Ba₃WO₆ (R3̄)
functional: DFT (r2SCAN)
scattering efficiency of the strongest Raman line above 50 cm⁻¹: 164.3 10⁻⁹ per cm and steradian
scattering efficiency of all the Raman lines above 50 cm⁻¹, longitudinal ones aside: 653.6 10⁻⁹ per cm and steradian
share of the strongest Raman line in the spectrum's area: 25 %
highest vibration at Γ, without the longitudinal shift: 793 cm⁻¹